DFT results

Compound; Case; Functional; Remark; Nuclear quadrupole coupling constant C_Q of ⁷¹Ga [MHz]
amorphous In-Ga oxide (In:Ga = 1:5); "Ga atom (bonded to 5 O; 3.69 Å from the defect) at an O vacancy (charge +2; the missing O was bonded to 3 Ga; nearest metals Ga at 1.8 Å, Ga at 1.9 Å, Ga at 3.3 Å, Ga at 3.5 Å and Ga at 3.6 Å)"; HSE06 on r2SCAN geometries; "such values missed their lab check; a learned potential made the glass; includes a lasting rearrangement of the glass"; 22.2
amorphous gallium-zinc oxide (5:1 Ga:Zn); "Ga atom (bonded to 4 O; 3.71 Å from the defect) at an O vacancy holding one H (charge +1; as H on metal; the missing O was bonded to 3 Ga; nearest metals Ga at 1.8 Å, Ga at 2.1 Å, Ga at 2.9 Å, Ga at 3.1 Å and Ga at 3.7 Å)"; LAK on r2SCAN geometries; "such values missed their lab check; a learned potential made the glass; includes a lasting rearrangement of the glass"; -9.0